HSE06 gives clinopyroxene CaFeSi2O6 a calculated band gap of 3.61 eV.
r2SCAN gives Sc2CS (P63/mmc) a calculated band gap of 0.00 eV.
Measurements on ZnTiO3 (R-3) find a band gap of 3.06 eV. r2SCANh predicts that LiNbO3-type ZnTiO3 (R3c) has a calculated band gap of 4.24 eV.
r2SCAN+rVV10 gives hexagonal Sr2ZnSbP (P-6m2, no. 187) a calculated band gap of 0.00 eV.
When SiO2 (amorphous, fused silica) is measured, the band gap is 8.9 eV. HSE06 gives coesite (SiO2) a calculated band gap of 7.71 eV.
HSE06 with spin-orbit coupling gives cubic Cd3ZnTe4 (cadmium zinc telluride) (P-43m, no. 215) a calculated band gap of 1.41 eV.
DD-RSH-CAM with spin-orbit coupling predicts that rhombohedral ZnIn2SnO6 (zinc indium tin oxide) (R3, no. 146) has a calculated band gap of 4.09 eV.
Experimentally, Ca2Ge7O16 (P-4b2) has an optical gap of 5.5 eV (powder, diffuse reflectance). HSE06 predicts that tetragonal Ca2Ge7O16 (P-4b2, no. 117) has a calculated band gap of 5.08 eV.
r2SCAN predicts that orthorhombic Th-Zn-Ga compound Th4ZnGa3 (Imm2, no. 44) has a calculated band gap of 0.00 eV.
r2SCAN+rVV10 predicts that tetragonal MgCdGe2P4 (I-4, no. 82) has a calculated band gap of 1.72 eV.
HSE06 gives tetragonal K3Zn2F7 (potassium zinc fluoride) (I4/mmm, no. 139) a calculated band gap of 6.63 eV.
r2SCAN gives rhombohedral Ho6NpO12 (holmium neptunium oxide) (R-3, no. 148) (remark: 4f levels left out) a calculated band gap of 2.23 eV.
HSE06 predicts that cristobalite-type PON (I212121, no. 24) has a calculated band gap of 6.68 eV.
TASK gives Na2CdGeO4 (I-4) a calculated band gap of 4.14 eV.
HSE06 predicts that monoclinic BaGa2As2 (barium gallium arsenide) (P21/c, no. 14) has a calculated band gap of 1.74 eV.
an optimally tuned hybrid with spin-orbit coupling predicts that tetragonal AgCuZnSiTe4 (I-4, no. 82) has a calculated band gap of 1.11 eV.